Computed values

According to DD-PBE0 on HSE06 geometries, the Cu_Ga defect in 3C-gallium phosphide (q = -1, S = 1/2, approximately C1 symmetry) has a net spin on all the Cu atoms of 0.25 electrons, a net spin on all the Ga atoms of 0.10 electrons and a net spin on all the P atoms of 0.65 electrons.

According to r2SCAN on HSE06 geometries, the (Cu_Zn + Na_Zn) complex in zincite (zinc oxide) (net charge 0, S = 1 spin state, roughly Cs-symmetric) has a net spin on all the Cu atoms of 0.90 electrons, a net spin on all the Na atoms of 0.00 electrons, a net spin on all the O atoms of 1.00 electrons and a net spin on all the Zn atoms of 0.10 electrons.